r²SCAN predicts that Ca$_2$Au$_4$Zn$_3$In in P-4m2, No. 115 has a N(E$_F$) with SOC of 0.40 per eV per atom.
r²SCAN predicts that Y2FePtC in P4/mmm has a N(E$_F$) with SOC of 0.46 per eV per atom and a cohesive energy E$_c$ including the spin-orbit interaction of 5.75 eV atom⁻¹.
r²SCAN predicts that Mn$_2$AgAu$_9$ in P4/mmm, No. 123 has a N(E$_F$) with SOC of 0.36 per eV per atom.
r²SCAN gives Ba3Sr4Au2 in C2/m a N(E$_F$) with SOC of 0.76 per eV per atom.
r²SCAN gives U$_3$Pt$_4$Ga$_2$ in C2/m, No. 12 a N(E$_F$) with SOC of 0.74 per eV per atom.
r²SCAN predicts that HfPdPt$_6$ in P4/mmm, No. 123 has a N(E$_F$) with SOC of 0.86 per eV per atom.
r²SCAN gives Pd6AlSn in P4/mmm a N(E$_F$) with SOC of 0.65 per eV per atom.
r²SCAN predicts that Ti6ZnBi in P-6m2 has a N(E$_F$) with SOC of 0.59 per eV per atom.
r²SCAN predicts that NiAs-type CuSn in P6$_3$/mmc, No. 194 has a N(E$_F$) with SOC of 0.31 per eV per atom.
r²SCAN gives Ti$_2$Pd$_8$Sb in C2/m, No. 12 a N(E$_F$) with SOC of 0.55 per eV per atom.
r²SCAN predicts that U$_4$TiO$_4$Se$_4$ in C2/m, No. 12 has a N(E$_F$) with SOC of 0.63 per eV per atom.
r²SCAN predicts that AgAu$_3$In in P2$_1$/m, No. 11 has a N(E$_F$) with SOC of 0.29 per eV per atom.